First-principles data

At the r2SCAN level, the nitrogen-vacancy–hydrogen complex near the interface of Si₃N₄-capped polar GaN (6.0 Å from the Si₃N₄/N-face GaN(0001̄) interface (interface 2), on the GaN side) (remark: one site in one model; not checked against measurements) shows a binding energy (positive if bound) relative to a free H atom (charge +1 before and after) of 1.34 eV, a binding energy (positive if bound) relative to a free H atom (charge 0 before and after) of 2.35 eV, a binding energy (positive if bound) relative to a free H atom (charge -1 before and after) of 1.92 eV and a binding energy (positive if bound) relative to a free H atom (Fermi level at the CBM of GaN) of 2.29 eV. At the PBEsol on r2SCAN geometries level, vacancy-mediated migration of Co in tetragonal molybdenum disilicide [I4/mmm] (substituting for Si, as a complex with a vacant Si site) (remark: not checked against measurements; may not be converged with the cell's size; a lower resting form in this method isn't counted) shows a solute-vacancy binding energy (positive if they attract) of 0.00 eV. According to r2SCAN, an extra H atom in amorphous Ru80P20 (in one cell, at the most stable site, with nearby atoms Ru 1.74, Ru 1.83, Ru 2.11 Å away, without zero-point energy) (remark: this method missed its lab check on diffusion barriers; a learned potential made the glass) has a solution energy at the most stable site (per atom, from H2 gas) of -0.09 eV. According to r2SCAN, an O atom (bonded to 4 In; 2.92 Å from the defect) at interstitial H (charge +1; as a hydroxyl; nearest metals In at 2.5 Å, Ga at 2.6 Å, Zn at 2.6 Å, In at 2.6 Å and In at 2.7 Å) in non-crystalline In–Ga–Zn oxide with [In]:[Ga]:[Zn] = 3:1:1 (remark: such values missed their lab check; a learned potential made the glass) has a quadrupole coupling C_Q of ¹⁷O of 2.19 MHz and a field-gradient asymmetry η of 0.28. At the B3LYP-D4/C-PCM level, the first intermediate in the aqueous cleavage of the Si-O bond of Si(OSiH3)2(OH)-OSiH3 (a cluster model of SiO2) by HF with H3PO4 (3 further explicit waters, etchant at 1 mol/L, its parts already together, associative path; at this point: adduct) shows an angle between the new bond and the bond to the leaving group of 92 degrees. According to ωB97M-V/SMD//B3LYP-D4, the cleavage of the Si–O bond by aqueous F⁻ in the SiF₃-OSi(OH)₃ cluster model of SiO₂ (no additional explicit waters, 1 M etchant, associative pathway) (remark: this method missed its lab check; rough, as its top isn't a saddle; with so few waters the barrier may be far off) has a Gibbs energy barrier at 25 °C (largest rise from the reactants or any minimum reached first) of 143.0 kJ/mol, a log10 of the Eyring rate per bond in s⁻¹ (25 °C, 1 mol/L of etchant) of -12.3 and a log10 of the second-order Eyring rate constant per bond in L mol⁻¹ s⁻¹ (25 °C, dilute limit) of 7.7. According to PBEsol on HSE06 geometries, interstitial Ti in zinc-blende GaAs [F-43m] (charge +2, spin 1, about C3v symmetry, nucleus: Ga with 4 As at 2.38 to 2.56 Å and 1 Ti at 2.66 Å, 2.66 Å from the atom with the most spin, mean of 3 alike) has a net spin on the atom (in its Voronoi cell) of 0.036 electrons. According to r2SCAN, Pd-for-Cu substitution in amorphous Cu₅₀Zr₅₀ (avg. over sites) (remark: this method missed its lab check; a learned potential made the glass; some hops end in hardly any well; sites were chosen for an easy hop of the host's atom) has an activation energy of the vacancy hop relative to Cu's own (barrier difference less binding) of -0.23 eV. According to HSE06, interstitial O atom in the vicinity of the a-Al₂O₃/a-InGaZnO₄ interface (1.5 Å into the amorphous InGaZnO4 from interface 2, bonded to 1 In + 2 O at charge +2, bonded to 1 Al + 1 Ga + 1 In + 1 Zn at charge -2, Fermi level at the VBM of amorphous InGaZnO4, against O2 molecules) (remark: one site in one model; includes a wider rearrangement of the stack; not converged with the cell's size; its depth differs with its charge; not checked against measurements) has a formation energy (charge -2) of 4.09 eV. According to r2SCAN, interstitial oxygen near the Al₂O₃/Ge(001) heterointerface (0.6 Å into the Ge from interface 2, the lower (001) face of Ge against Al2O3, bonded to 2 Ge at charge 0, bonded to 1 Al + 2 Ge at charge -2) (remark: one site in one model; shallow levels aren't counted) has a stable charge across the gap of Ge of 0.00 e. According to TASK, the oxygen-vacancy–hydrogen complex near the interface of SiO₂-capped polar GaN (Ga-face (0001) GaN/a-SiO₂ interface 1, 2.5 Å into the SiO₂) (remark: one site in one model; a metastable level in HSE06; the passivant doesn't stay bonded at the defect; the defect moves or rebonds away from this site; the same calculation in HSE06 missed its lab check) has a transition level above valence band of GaN (+3/+2) of 2.24 eV. At the HSE06 level, the complex formed by a Na-for-Zn substitution and a Li-for-Zn substitution in B4 zinc(II) oxide (charge -1, spin 1/2, about C1 symmetry, nucleus: O with 4 Zn at 1.95 to 1.99 Å, 3.0 Å from the atom with the most spin) shows a principal ¹⁷O hyperfine value (smallest in size) of 2.42 MHz, a principal ¹⁷O hyperfine value (middle in size) of 2.56 MHz, a principal ¹⁷O hyperfine value (largest in size) of -11.0 MHz and a core-polarization part of the isotropic ¹⁷O hyperfine coupling of 3.64 MHz. According to r2SCAN ΔSCF on r2SCAN+rVV10 geometries, a Sb atom (in C2H7NSSb; bonded to N and S, and to O of the surface) of the adsorbed product of the step O-Sb(NMe2)2* + H2S → O-Sb(NMe2)(SH)* + HNMe2 (earlier: Sb(NMe2)3 binds at O-H and loses NMe2 as HNMe2) on (101) surface of α-cristobalite SiO₂ with a single-silanol density of 4.9 nm⁻² (0.61 nm⁻² coverage) (remark: its lab check passed, but had no case like this; its calibration, in a metal, may not carry over; the product may have lower forms; less sure, as electrons probably drifted into a level that the hole pulls down) has a core-level Sb 3d5/2 binding energy (from the vacuum level of the adsorbate-free surface, calibrated to one measured line) of 535.91 eV. According to optB88-vdW//rev-vdW-DF2, the elementary step SiCl₃(ads) → SiCl₂(ads) + Cl(ads) on SiCl-precovered (5.7 nm⁻²) δ-Ni₂Si(100) with Ni termination, indexed in the b < a < c setting (periodic surface cell of 1.05 square nanometres) (remark: not checked against measurements; the layer rearranges into a higher form than its reference, and a lower one may exist) has a reaction energy (each species adsorbed separately) of -0.62 eV. According to r2SCAN, interstitial hydrogen near the HfO₂/Ge(001) heterointerface (0.2 Å into the Ge from interface 1, the upper (001) face of Ge against HfO2, bonded to 1 O at charge +1, bonded to 1 O at charge -1) (remark: one site in one model; shallow levels aren't counted; includes a wider rearrangement of the stack) has a stable charge across the gap of Ge of 1 e. At the PBEsol on HSE06 geometries level, the complex formed by an Y-for-Hf substitution and a F-for-O substitution in monoclinic hafnia (charge +1, spin 1/2, on the O site with 3 Hf at a mean 2.08 Å, about C1 symmetry, nucleus: Y with 6 O at 2.15 to 2.40 Å and 1 F at 2.23 Å, part of the defect, 2.4 Å from the atom with the most spin) (remark: the isotropic part lacks core polarization) shows an isotropic ⁸⁹Y hyperfine coupling a of 0.98 MHz and an axial ⁸⁹Y hyperfine coupling b (A∥ = a + 2b) of -0.51 MHz. At the ωB97M-V/SMD//B3LYP-D4 level, the first transition state in the aqueous cleavage of the Ga-O bond of GaCl2(H2O)-OGa(OH)2(H2O) (a cluster model of Ga2O3) by H3PO4 (3 further explicit waters, etchant at 1 mol/L, a path on which the metal first binds the new group; at this point: Ga-O forms) shows a Ga-O Wiberg bond order (bond to the leaving group) of 0.51, an intrinsic atomic orbital charge on the central Ga of 1.05 e, an intrinsic atomic orbital charge on the leaving O of -0.81 e and a Ga-O Wiberg bond order (forming bond) of 0.17. At the r2SCAN+rVV10 on rescaled rev-vdW-DF2 geometries level, one Sb atom filling a single Co vacancy 3.8 Å beneath the Co/Si-terminated (110) facet of CoSi₂ (remark: the same calculation in rev-vdW-DF2 missed its lab check on pure metals) shows a substitution energy (Sb taken from gaseous SbH3 minus 3/2 H2, Co returned to ferromagnetic solid Co) of 2.52 eV. At the PBEsol + harmonic transition-state theory on rescaled r2SCAN geometries and vibrations level, P migration by the interstitial mechanism in CoSi [P213] (at rest P takes a site of Si and pushes that atom out, under 1 bar each of PH3 and H2, as if the solution stayed dilute and no compound formed) (remark: not checked against measurements; one hop wasn't confirmed by a DFT saddle, so a barrier may be higher; reaching this path from the most stable site may cost more) shows a log10 of the permeability in atoms/(m s) (100 °C) of -60.5, a log10 of the permeability in atoms/(m s) (400 °C) of -23.3 and a log10 of the permeability in atoms/(m s) (800 °C) of -6.0. At the ωB97X-D3(BJ) level, gaseous SbH2(OtBu)⁺ (doublet, cation of: (tert-butoxo)dihydridoantimony) (remark: the ion is at best metastable) shows a zero-point energy of 3.810 eV. According to r2SCAN, an O atom (bonded to 1 In and 2 Ga; 3.84 Å from the defect) at an O vacancy (charge +2; the missing O was bonded to 2 Ga and 1 Zn; nearest metals Ga at 1.9 Å, Zn at 2.1 Å, Ga at 2.6 Å, Ga at 3.4 Å and Ga at 3.4 Å) in non-crystalline In–Ga–Zn oxide with [In]:[Ga]:[Zn] = 1:4:1 (remark: such values missed their lab check; a learned potential made the glass; includes a lasting rearrangement of the glass; the sign means little, as η is near 1) has a quadrupole coupling C_Q of ¹⁷O of -2.46 MHz and a field-gradient asymmetry η of 0.94. According to r2SCAN, an O atom (neighbours Ga at 1.86 Å (which has 4 O), Ga at 1.88 Å (4 O), Zn at 1.90 Å (3 O); 2.85 Å from the defect) at an O vacancy (charge +2; the missing O was bonded to 1 In, 1 Ga and 2 Zn; nearest metals Ga at 2.5 Å, In at 2.6 Å, Zn at 2.6 Å, Zn at 3.4 Å and Ga at 3.5 Å) in amorphous In-Ga-Zn oxide (In:Ga:Zn = 1:2:1) (remark: not checked against measurements; a learned potential made the glass; without the cell's charged background, about 0.2 eV higher per unit of positive charge; with the core hole its sign may differ) has an initial-state O 1s binding-energy shift (relative to its element's mean in the defect-free film) of 0.81 eV and an initial-state O 1s binding-energy shift (relative to the same atom without the defect) of 0.81 eV. According to r2SCAN+rVV10, the reaction N-H* + Ge(OEt)4 → N-Ge(OEt)3* + EtOH (first ligand exchange) on β-Si3N4(0001) with 6.0 NH2 and 6.0 NH per nm² (1.50 nm² cell) has a zero-point correction to the activation barrier (from the adsorbed state) of -0.14 eV, a zero-point correction to the transition-state energy (relative to the separated reactants) of -0.09 eV, a zero-point correction to the adsorption energy before reaction of 0.05 eV and a zero-point correction to the reaction energy (from the separated reactants to the separated products) of -0.01 eV. At the r2SCAN level, an O atom (bonded to 3 In and 1 Ga; 3.61 Å from the defect) at an O vacancy with one H 2.5 Å away (charge -1; as H on metal; the missing O was bonded to 4 In; the metals nearest to the vacant site are In at 1.9 Å, In at 2.0 Å, In at 2.5 Å, In at 2.7 Å and Ga at 3.6 Å) in low-density amorphous structure of InGaZnO₄ at 5.53 grams per cubic centimetre (remark: such values missed their lab check; a learned potential made the glass; metals trap two of the electrons, and in HSE06 such forms are almost never as stable as charge +1; includes a lasting rearrangement of the glass) shows a quadrupole coupling C_Q of ¹⁷O of 2.96 MHz and a field-gradient asymmetry η of 0.26.